DFT results

crystal; space group; case; theory; result
Ge2 S3 Se5 Sn2; -; 2D sheet; r²SCAN; "lattice constant a 6.340 Å; lattice constant b 7.326 Å; height between the outermost atoms 3.089 Å"
O1 Pt1 Ti3; I4/mcm, tetragonal; -; r²SCAN; "lattice constant a 5.673 Å; lattice constant c 8.426 Å"
PbO; P4/nmm; Re substituting for Pb, 1 in 16; rVV10; "lattice constant a 4.089 Å; lattice constant c 4.865 Å; mean distance from the doped site to its 4 nearest neighbours 1.982 Å; change in volume per atom -2.175 %"
Ba1 N4 W1 Zr1; P2₁/m, monoclinic; -; HSE06; "lattice constant a 5.769 Å; lattice constant b 5.907 Å; lattice constant c 7.363 Å"
Ba2 Mg17; R3̄m, rhombohedral; -; r²SCAN; "lattice constant a 10.63 Å; lattice constant c 15.51 Å"
As1 C2 Hf4 S1; P6̄m2, hexagonal; Sb substitutional on As, 1 in 4; r²SCAN; "lattice constant a 3.402 Å; lattice constant c 12.39 Å; mean distance from the doped site to its 6 nearest neighbours 2.829 Å; change in volume per atom 1.245 %"
Hf5 Te4; I4/m, tetragonal; -; r²SCAN; "lattice constant a 10.73 Å; lattice constant c 3.787 Å"
Al2 Fe1 Hf2 Ir2 Mn1; P4̄m2, tetragonal; In substitutional on Ir (site 1 of 2), 1 in 8; PBEsol; "lattice constant a 4.353 Å; lattice constant c 6.197 Å; mean distance from the doped site to its 8 nearest neighbours 2.764 Å; change in volume per atom 1.635 %"